crystal & space group & system & theory & remark & result \\
\hline
beta-trisilicon tetranitride & - & Si–B defect pair (SiN–BSi), N site type: 3 × Si at mean 1.73 Å, spin polarization 1 μB at q = -1 and 0 μB at q = -2, metastable minimum used for q = -2 & HISS & one charge is never the lowest (negative U); the same atoms are lower as another defect & configuration coordinate displacement ΔQ for the -1/-2 transition 0.96 amu^½ Å; maximum ionic displacement between the -1 and -2 charge states 0.13 Å \\
wurtzite ZnO & P63mc & Si on Zn's site next to interstitial H, net spin 1 μB at charge +2 and 0 μB at charge +1 & r²SCAN & one charge is never the lowest (negative U); the pair isn't bound at some charges & configuration coordinate displacement ΔQ for the +2/+1 transition 2.73 amu^½ Å; maximum ionic displacement between the +2 and +1 charge states 0.49 Å \\
alpha-quartz silicon(IV) oxide & #154 & Sn–P defect pair (SnSi–PSi), spin magnetic moments of 0 and 1 μB in charge states +1 and 0, respectively & DD-r2SCAN & - & configuration coordinate displacement ΔQ for the +1/0 transition 6.89 amu^½ Å; maximum ionic displacement between the +1 and 0 charge states 0.79 Å \\
interstitial H near the Al$_2$O$_3$/GaAs(001) interface, the GaAs being As-terminated & - & 7.3 Å into the GaAs from interface 2, the lower As-terminated (001) face of GaAs against Al2O3, bonded to 1 As + 1 Ga at charge +1, bonded to 1 Ga at charge -1 & HSE06 & one site in one model; its depth differs with its charge; this method missed its lab check; includes rebonding & configuration coordinate displacement ΔQ for the +1/-1 transition 10.5 amu^½ Å \\
GaAs (gallium monoarsenide) & - & Zr replacing Ga (ZrGa), spin magnetic moments of 0 and 1 μB in charge states +1 and 0, respectively & HSE06 & - & configuration coordinate displacement ΔQ for the +1/0 transition 1.32 amu^½ Å; maximum ionic displacement between the +1 and 0 charge states 0.04 Å \\
4H-carborundum & - & vacancy–B defect pair (VSi–BC), hk pair with h on the Si sublattice and k on the C sublattice, net magnetic moment 2 μB when the charge is -1 and 1 μB when it is -2 & DD-r2SCAN & the same atoms are lower as another defect & configuration coordinate displacement ΔQ for the -1/-2 transition 0.85 amu^½ Å; maximum ionic displacement between the -1 and -2 charge states 0.06 Å \\
ordered Hf$_{0.5}$Zr$_{0.5}$O$_2$ & #7 & Au replacing Hf (AuHf), spin magnetic moments of 0 and 1 μB in charge states -3 and -4, respectively & DD-r2SCAN & it has rearranged away from the named sites; one charge is never the lowest (negative U) & configuration coordinate displacement ΔQ for the -3/-4 transition 8.05 amu^½ Å; maximum ionic displacement between the -3 and -4 charge states 0.58 Å \\
monoclinic gallium sesquioxide & - & Mo replacing Ga (MoGa), Ga site surrounded by 6 O atoms averaging 2.00 Å away, m$_{tot}$(q = +1) = 2 μB, m$_{tot}$(q = 0) = 3 μB & HSE06 & - & configuration coordinate displacement ΔQ for the +1/0 transition 1.46 amu^½ Å; maximum ionic displacement between the +1 and 0 charge states 0.11 Å \\